According to DFT (PBE), RuCoGeAl (space group P4mm, tetragonal) has a net spin moment of 0.10 μB per atom. According to DFT (r2SCAN), Mn2NiSi (space group F-43m, cubic) (on the lattice of Mn2RuSi) has a net spin moment of 2.02 μB per atom. At the DFT (r2SCAN) level, Ni6GaAl (space group P4/mmm, tetragonal) (at 4.5 GPa) shows a net spin moment of 0.22 μB per atom. At the DFT (PBEsol) level, Fe6CoPt (space group P4/mmm) (+0.8% biaxial strain in the (100) plane) shows a net spin moment of 2.27 μB per atom. At the vdW-DF-C09 level, BaMnCoAs2 (space group I-4m2, tetragonal) (remark: doubtful) shows a net spin moment of 0.34 μB per atom. At the PBE+U level, MgMnO2 (space group I4_1/amd, tetragonal) shows a net spin moment of 0.00 μB per atom. At the DFT-LDA level, copper iron selenide (CuFeSe2) (space group R-3m, rhombohedral) (started as R-3m) shows a net spin moment of 0.72 μB per atom. At the DFT (PBE) level, Ba3FeSb3 (space group Cmce, orthorhombic) shows a net spin moment of 0.00 μB per atom. According to DFT (PBE), a sheet of TiVSe2Te2 has a net spin moment of 0.22 μB per atom. According to DFT (PBE), VRuS4 (space group P2_1/c, monoclinic) (at 5 GPa) has a net spin moment of 0.50 μB per atom. According to DFT (PBE), CoNi3B2 (space group Fmm2, orthorhombic) has a net spin moment of 0.17 μB per atom. According to DFT (PBE), dicobalt phosphide (Co2P) (space group Fm-3m, cubic) (on the lattice of Ir2P) has a net spin moment of 0.00 μB per atom. At the PBE+U level, Cr2Rh2O7 (space group Fd-3m, cubic) shows a net spin moment of 0.36 μB per atom. According to DFT (PBE), HfMoSe4 (space group P4/mmm, tetragonal) has a net spin moment of 0.35 μB per atom. At the MS2 level, CuFe2Co2Ni7 (space group P-4m2, tetragonal) shows a net spin moment of 1.20 μB per atom. At the hybrid DFT (HSE06) level, VNi2AlO6 (space group R3) shows a net spin moment of 0.40 μB per atom. At the DFT (PBE) level, TiOHCl (space group Pmm2, orthorhombic) (-1.6% biaxial strain in the (001) plane) shows a net spin moment of 0.24 μB per atom. At the DFT (r2SCAN) level, CoNiSi (space group F-43m) shows a net spin moment of 0.63 μB per atom. According to DFT (r2SCAN), La2ScTiO6 (space group P4/mmm) (at 4.5 GPa) (remark: doubtful) has a net spin moment of 0.09 μB per atom. At the WC level, FeCoPd2 (space group Pmmm, orthorhombic) shows a net spin moment of 1.40 μB per atom. At the WC level, Fe3PdNi2 (space group C2/m, monoclinic) (-2% biaxial strain in the (001) plane) shows a net spin moment of 1.59 μB per atom. At the PBE+U level, Cs2KNiF6 (space group Fm-3m, cubic) shows a net spin moment of 0.30 μB per atom. At the DFT (r2SCAN) level, BaCaMn2Bi4 (space group P4mm, tetragonal) (+2% biaxial strain in the (100) plane) (remark: not the ground state) shows a net spin moment of 1.10 μB per atom. According to revPBE, CrNbS4 (space group Cmmm) (spins alternating (001) planes) has a net spin moment of 0.00 μB per atom.